Simulation summary

Crystal & Space group & System & experiment & Theory & Result \\
\hline
TiWGe2Si2 & C2 & - & - & r2SCAN meta-GGA & average DOS within approximately ±0.2 eV of the Fermi level 0.301 states/eV per atom; polarization-averaged intraband plasma energy 2.846 eV; ρ × λ (directional average) 25.72 10⁻¹⁶ Ω m² \\
hexagonal Zr$_{2}$N$_{2}$Te & P6$_{3}$/mmc & +1% biaxial strain parallel to (0001) & - & rev-vdW-DF2 & average DOS within approximately ±0.2 eV of the Fermi level 0.109 states/eV per atom \\
Ca2IrInN & P4/mmm & - & - & DFT-LDA & average DOS within approximately ±0.2 eV of the Fermi level 0.488 states/eV per atom \\
Hf2NbRu2Cu & P4mm & - & - & PET-OMat-S (machine-learned potential) & stiffness matrix element C44 76.41 GPa; Poisson's ratio from the Hill-averaged bulk and shear moduli 0.319; polycrystalline longitudinal elastic wave velocity v$_{l}$ 4.835 km s⁻¹; S-wave velocity of the polycrystalline material 2.494 km s⁻¹; θ$_{D}$ from elastic constants 326.2 K \\
InAl4P4Sb & R3m & on the lattice of InAl4P4As & - & HISS & calculated min. direct gap 1.927 eV \\
cubic BiYF$_{6}$ & Fm$\bar{3}$m & - & - & DD-RSH-CAM & calculated VBM–CBM gap 10.13 eV \\
wurtzite magnesium telluride & - & - & band gap 3.49 eV (β, wurtzite, direct) & M06-HF & calculated min. direct gap 7.506 eV \\
rhombohedral PbGeSi$_{6}$ & R3m & - & - & r2SCAN meta-GGA & mean atomic volume 22.4 Å^3/atom \\